First-principles data

With DFT-LDA, we obtain for Cl substituting for O (site 3 of 3) in SbPO5 in C2/c (1 in 20) a lattice constant a of 6.776 Å, a lattice constant b of 8.408 Å, a lattice constant c of 7.123 Å, a mean distance from the doped site to its nearest neighbour of 2.019 Å and a change in volume per atom of 6.349 %. Calculations on a (100) film of Au3In (about 7 Å thick, with Co for the outermost Au) with DFT-LDA yield a density of states within about 0.2 eV of the Fermi level of 1.685 states/eV per atom, a spin polarisation near the Fermi level of -72.20 % and a largest spin moment on one atom of 1.720 μB. With AM05, we obtain for the (11-20) surface of Si2GeSn in P3m1 (4.1 Å film, hydrogen-capped) an ionization potential of 5.3 eV. With GGA-PBE, we obtain for In3GaO6 in R3, #146 (remark: doubtful) a static dielectric constant of 15.